Simulation summary

Task: estimate the DFT (LDA) result for the (110) surface of NaCdAs in F-43m (9.2 Å film).
Answer: VBM depth below vacuum 3.64 eV

Task: estimate the sX-LDA result for a free-standing 2D crystal of Ge4SSe3 in P21/m, no. 11 (1 layer).
Answer: VBM depth below vacuum 5.11 eV

Task: estimate the DFT-HSE06 result for a (100)-oriented CaTl2Br4 surface in C2/m, no. 12 (12.2 Å film).
Answer: VBM depth below vacuum 6.82 eV

Q: What does r2SCAN+SOC give for a (100)-oriented Y4ScAs5 surface in I4/m, no. 87 (9.0 Å film)?
A: The VBM depth below vacuum is 4.13 eV.

Q: What does HSE06@PBE give for a (100)-oriented Zn3SSeTe surface in Imm2, no. 44 (8.1 Å film)?
A: The VBM depth below vacuum is 5.86 eV.

Task: estimate the HISS result for the (001) surface of PbBiO2F in P21/m (14.4 Å film).
Answer: VBM depth below vacuum 5.50 eV

Task: estimate the DFT-HSE06 result for the (110) surface of GaAlSb2 in I-42d (4.3 Å film).
Answer: VBM depth below vacuum 5.38 eV

Task: estimate the DFT-HSE06 result for a neutral O vacancy (next to 1 Pt and 2 Sn) in a sheet of SnPt2O6 (27-atom cell) (remark: doubtful).
Answer: VBM depth below vacuum 7.55 eV